DFT results

Q: What does DFT-PBE give for Au2CuSn3 (space group C2/m) ((001) in-plane biaxial strain of +1%)?
A: The DOS within ~0.4 eV of E_F is 0.388 states/eV per atom, the elastic strain energy is 1.174 meV/atom and the average in-plane stress (σ_xx + σ_yy)/2 (tensile > 0) is 1.006 GPa.